Calculations on zinc-blende CdS (F-43m) with PBEsol yield a mean lattice thermal conductivity at 300 K of 16.01 W/(m K) and a mean lattice thermal conductivity at 300 K with a single isotope of each element of 16.93 W/(m K). Measurements on CdS (P63mc) find a thermal conductivity of 15.9 W/(m K) (287 K).
With revPBE0, we obtain for Sn<sub>2</sub>As<sub>2</sub>Te<sub>5</sub> (#164) (-1% biaxial strain in the (0001) plane) (remark: doubtful) a computed band gap of 0.79 eV.
With PET-MAD-S 1.6 (machine-learned potential), we obtain for AlB2-type TiB<sub>2</sub> (#191) (remark: without LO-TO splitting) a highest zone-center phonon frequency of 810 cm-1.
Calculations on Ca<sub>2</sub>BaPAs (#99) with r2SCAN (remark: doubtful) yield a hole mass (harmonic mean over directions) of 1.624 m_e.
Calculations on intermetallic PtAg<sub>2</sub>Au (#123) with LDA yield a volume of 15.8 Å³/atom.
Calculations on BTeF (#160) with rev-vdW-DF2 (remark: doubtful) yield a hole mass (harmonic mean over directions) of 0.262 m_e.
With PBEsol, we obtain for In<sub>3</sub>TeIS (#156) a density of states within about 0.2 eV of the Fermi level of 0.296 states/eV per atom, a shear modulus (Hill average) of 9.22 GPa, a Young's modulus (Hill average) of 25.40 GPa, an elastic constant C11 of 46.98 GPa, an elastic constant C12 of 27.81 GPa and an elastic constant C13 of 30.18 GPa.
Calculations on intermetallic MoCu<sub>6</sub>Al (#123) with HSE06 yield a computed band gap of 0.00 eV.